First-principles data

We ran r²SCAN+SOC on Rb2SiF2Cl4 [#12] and found that its average electron effective mass is 0.62 mₑ.

When SnIn2Te5 [#1] is calculated with DFT-PBEsol (remark: doubtful: the gap is so narrow that the bands may be inverted), the average electron effective mass is 0.35 mₑ.

When In2Zn2MgSe6 [#1] is calculated with PBEsol+D3, the average electron effective mass is 0.10 mₑ.

When Al5P2AsSb2 [#160] is calculated with DFT-HSE06, the average electron effective mass is 0.34 mₑ.